Computed values

Task: estimate the r2SCAN result for Zr4IrCu (P4/mmm).
Answer: volume-normalized absorption cross section of a small nanosphere in water (400–700 nm) 14 μm²/μm³ and volume-normalized absorption cross section of a small nanosphere in water (700–1350 nm) 4.6 μm²/μm³

Task: estimate the r2SCAN result for tetragonal BaPd2AsP (I4/mmm, #139).
Answer: volume-normalized absorption cross section of a small nanosphere in water (400–700 nm) 21 μm²/μm³ and volume-normalized absorption cross section of a small nanosphere in water (700–1350 nm) 10 μm²/μm³

Task: estimate the r2SCAN result for Zr2RhGa (P21/m).
Answer: volume-normalized absorption cross section of a small nanosphere in water (400–700 nm) 15 μm²/μm³ and volume-normalized absorption cross section of a small nanosphere in water (700–1350 nm) 5.1 μm²/μm³

Q: What does r2SCAN give for Pr2Mn3Cu9As7 (P-6)?
A: The volume-normalized absorption cross section of a small nanosphere in water (400–700 nm) is 12 μm²/μm³ and the volume-normalized absorption cross section of a small nanosphere in water (700–1350 nm) is 2.9 μm²/μm³.